Simulation summary

According to r2SCAN meta-GGA, Ca₃NiGa₂ [Pnma, No. 62] has a mean Bader basin volume V_Bader of Ca of 16.4 Å^3, a mean Bader basin volume V_Bader of Ni of 24.7 Å^3 and a mean Bader basin volume V_Bader of Ga of 38.5 Å^3.
At the r2SCAN meta-GGA level, LaMg₃Ge₂ [C2/m, No. 12] shows an incompressibility of 58 GPa.
According to r2SCAN meta-GGA, Nd₃Ni₁₃B₂ [P6/mmm, No. 191] has a net non-4f magnetic moment of 0.00 μB per formula unit.
According to r2SCAN meta-GGA, Mg2Co3MnS8 [R-3m] has a saturation magnetic polarisation Js of 0.19 T and a spin polarisation at the Fermi level of 69 %.
According to r2SCAN meta-GGA, MnFe₃ [Pm-3n, No. 223] has an electronic density of states at the Fermi level N(EF) of 0.35 per eV per atom.
At the r2SCAN meta-GGA level, Y₃CoGe₇ [Amm2, No. 38] shows a σ_abs/V for a small spherical nanoparticle in water at λ = 400–700 nm of 13 μm²/μm³ and a σ_abs/V for a small spherical nanoparticle in water at λ = 700–1350 nm of 4.2 μm²/μm³.
According to r2SCAN meta-GGA, CrCoNi14 [Amm2] has a ρλ along the worst axis of 16.3 ×10⁻¹⁶ Ω m² and a spin polarization of the current of 14 %.
At the r2SCAN meta-GGA level, La₂Co [R-3m, No. 166] shows a σ_abs/V for a small spherical nanoparticle in water at λ = 400–700 nm of 14 μm²/μm³ and a σ_abs/V for a small spherical nanoparticle in water at λ = 700–1350 nm of 5.6 μm²/μm³.
According to r2SCAN+rVV10, NaTl₃Ce₂S₆ [C2/m, No. 12] has a calculated lowest direct bandgap including spin-orbit interaction of 0.77 eV.
According to r2SCAN+rVV10, Rb₂K₃AuP₂ [P6₃/mmc, No. 194] has an electron effective mass for density of states calculations of 0.33 m₀, an effective density of states at the conduction band edge at 300 K of 4.8e+18 cm^-3, an energy separation to the next conduction band of 0.53 eV, a mh* of 1.9 m₀, a density-of-states mass md* for holes of 4.4 m₀ and an effective density of states in the valence band at 300 K of 2.3e+20 cm^-3.
At the r2SCAN+U+rVV10 level, CsAgMnCl₆ [P312, No. 149] shows a Mn–Cl nearest-neighbor distance of 2.47 Å, an Ag–Cl nearest-neighbor distance of 2.53 Å and a Cs–Cl nearest-neighbor distance of 3.43 Å.
According to r2SCAN meta-GGA, Ti₅InGa₃ [P6₃/mcm, No. 193] has an incompressibility of 119 GPa.
According to r2SCAN+rVV10, C₉H₁₄O₃ [P-1, No. 2] has an atomic volume of 8.5 Å3/atom.
At the r2SCAN+rVV10 level, Sn₄AsTe₇ [P-3m1, No. 164] shows a ρλ along the worst axis of 52.3 ×10⁻¹⁶ Ω m².
At the r2SCAN+rVV10 shifted to the HSE06 gap level, NaPb2GaBr6 [R3] shows a photon energy at which the direct absorption coefficient reaches 1 μm⁻¹ of 3.41 eV, a calculated absorption onset relative to the band gap of 0.24 eV, a photon energy at which the direct absorption coefficient reaches 10 μm⁻¹ of 3.57 eV, a direct-transition absorption coefficient α(589 nm) of 0.00 per μm and an ideal solar cell efficiency for a 0.5 μm thick absorber with direct absorption only of 1.5 %.
At the r2SCAN meta-GGA level, LaF₃ [P6₃/mmc, No. 194] shows a La–F nearest-neighbor distance of 2.40 Å.